First-principles data

crystal, symmetry, method, remark, result
Co4Nb4Si7, No. 139, r2SCAN, -, highest phonon frequency ω_max 470 cm^-1; arithmetic mean of the phonon frequencies 270 cm^-1; Debye temperature θ_D from the average phonon frequency 517 K; largest phonon band gap 0 cm^-1; zero-point energy 50.1 meV per atom; specific heat at constant volume at 298 K 0.400 kJ/(kg K)
Rb2LiAlBi2, Ibam, r2SCAN+SOC, "The undoped crystal's own electrons and holes change the coefficient by 10 μV/K or more up to 10¹⁸ per cm³ at 600 K and up to 10¹⁹ at 900 K, and the second set's often at heavier doping and lower temperature too. Those values hang on the gap, and on giving electrons and holes the same relaxation time. r2SCAN usually makes a gap too narrow. HSE06 gives these bands a gap of 0.55 eV", 300 K conductivity-to-relaxation-time ratio (undoped) 3.4e-05 ×10¹⁸ per Ω m s; 600 K conductivity-to-relaxation-time ratio (undoped) 0.016 ×10¹⁸ per Ω m s; 900 K conductivity-to-relaxation-time ratio (undoped) 0.20 ×10¹⁸ per Ω m s